Calculated properties

Crystal & Symmetry & Method & Result \\
\hline
Pb$_2$Y$_2$O$_7$ & Fd$\bar{3}$m, cubic & HSE06, with r2SCAN's spin-orbit correction & calculated absorber energy bandgap (E$_g$) in the photodiode 2.29 eV \\
WO(PO$_4$) & Pna2$_1$, orthorhombic & derived from Berry phases for the Born charges (r2SCAN+U) & max. principal BEC of W 7.10 e \\